Calculated properties

Q: What does r2SCAN+rVV10 give for ordered Hg₀.₇₅Zn₀.₂₅S [No. 215]?
A: The density is 6.92 g/cm³, the energy above competing phases is 42 meV/atom and the cohesive energy is 2.41 eV/atom.

Task: estimate the r2SCAN result for CsCl-type RuV (no spin).
Answer: density 9.48 g/cm³, cohesive energy 5.76 eV/atom and states at Fermi level 1.491 per eV per atom

Q: What does r2SCAN+rVV10 give for ScBiO₄ [No. 2]?
A: The density is 6.99 g/cm³, the energy above competing phases is 23 meV/atom and the cohesive energy is 5.23 eV/atom.

Q: What does r2SCAN+rVV10 give for Co2GeSe [Pmc21]?
A: The density is 8.21 g/cm³, the energy above competing phases is 124 meV/atom, the cohesive energy is 4.29 eV/atom and the states at Fermi level is 0.35 per eV per atom.

Task: estimate the r2SCAN result for In₂Ni₁₂TaTe₂ [No. 107].
Answer: density 9.74 g/cm³, energy above competing phases 22 meV/atom, cohesive energy 4.47 eV/atom and states at Fermi level 0.34 per eV per atom

Q: What does HSE06 give for Al₁₆Ga₈In₇AgO₄₈ [No. 3]?
A: The density is 4.77 g/cm³.

Task: estimate the r2SCAN+rVV10 result for AlBi₁₂NaTe₂₁ [No. 143].
Answer: density 7.12 g/cm³, cohesive energy 2.78 eV/atom and states at Fermi level 0.483 per eV per atom

Q: What does r2SCAN give for Ir₂MnReHf₄ [No. 166]?
A: The density is 16.46 g/cm³, the energy above competing phases is 22 meV/atom, the cohesive energy is 7.02 eV/atom and the states at Fermi level is 0.13 per eV per atom.

Q: What does r2SCAN give for SnHfZnBa₂O₃ [No. 129]?
A: The density is 7.42 g/cm³, the energy above competing phases is 180 meV/atom, the cohesive energy is 5.30 eV/atom and the states at Fermi level is 0.11 per eV per atom.

Q: What does r2SCAN+rVV10 give for Y₂BaTe₄ [No. 122]?
A: The density is 5.49 g/cm³, the energy above competing phases is 109 meV/atom and the cohesive energy is 4.73 eV/atom.

Q: What does r2SCAN+rVV10 give for Al₅LiSb₅I [No. 31]?
A: The density is 4.10 g/cm³, the energy above competing phases is 49 meV/atom and the cohesive energy is 3.36 eV/atom.

Task: estimate the r2SCAN result for Si₄O₇Te [No. 190].
Answer: density 2.39 g/cm³, energy above competing phases 55 meV/atom and cohesive energy 6.00 eV/atom